DFT results

zinc blende Al0.67Sc0.33N with Mg on 2.08% of the cation sites and Si on 2.08% of the cation sites, stress-free, one quasi-random Al30Sc16SiMgN48 cell by HSE06 on r2SCAN+rVV10 geometries (remark: this method missed its lab check) -> calculated band-gap energy (counting any defect levels) 3.75 eV
Sr-doped polar orthorhombic Hf0.5Zr0.5O2 (Pca2₁) with Sr on 3.12% of cation sites and charge-compensating vacancies on 1.56% of O sites, (111) thin film, in-plane biaxial strain +2%, one Zr16Hf15SrO63 quasirandom supercell, homogeneous ferroelectric switching along the Pbcm path in which O²⁻ penetrates the cation planes by HSE06 on r2SCAN+rVV10 geometries -> calculated band-gap energy (at the transition state) 4.97 eV